DFT results

the gas-phase dissociative electron attachment e⁻ + CHFI2 → CHFI + I⁻ by B2GP-PLYP-D3(BJ)//ωB97X-D3(BJ) (remark: not checked against measurements) → 0 K thermochemical limit for the reaction -0.86 eV
gas-phase dissociative ionization e⁻ + RhCp(PMe3) → RhCp⁺ + PMe3 + 2 e⁻ by B2GP-PLYP-D3(BJ)//ωB97X-D3(BJ) (remark: not checked against measurements; a ground state's spin is unsure) → 0 K thermochemical limit for the reaction 8.56 eV
gas-phase EI fragmentation pathway NbOF2 + e⁻ → NbOF + F⁺ + 2e⁻ by CCSD(T)//ωB97X-D3(BJ) (remark: not checked against measurements; some of this molecule's thresholds have a large triples correction) → 0 K thermochemical limit for the reaction 23.76 eV
gas-phase dissociative electron attachment e⁻ + MeSO3H → SO2(OH)⁻ + CH3, parent molecule: methanesulfonic acid by r²SCAN-D4//ωB97X-D3(BJ) (remark: not checked against measurements) → 0 K thermochemical limit for the reaction -0.03 eV
gas-phase EI fragmentation pathway Hf(O)H + e⁻ → HfH + O⁺ + 2e⁻ by ωB97M-V//ωB97X-D3(BJ) (remark: not checked against measurements) → 0 K thermochemical limit for the reaction 21.39 eV
gas-phase DI channel e⁻ + TaH2F → 2e⁻ + TaH2⁺ + F by r²SCAN-D4//ωB97X-D3(BJ) (remark: not checked against measurements) → 0 K thermochemical limit for the reaction 14.36 eV
dissociative electron ionisation of an isolated HfCl3(OH) molecule into HfCl3⁺, neutral OH and 2 outgoing electrons by CCSD(T)//ωB97X-D3(BJ) (remark: not checked against measurements) → 0 K thermochemical limit for the reaction 13.60 eV
gas-phase dissociative electron attachment e⁻ + RuCp(SiH3)(CO)2 → RuCp(CO)2⁻ + SiH3 by r²SCAN-D4//ωB97X-D3(BJ) (remark: not checked against measurements) → 0 K thermochemical limit for the reaction 1.10 eV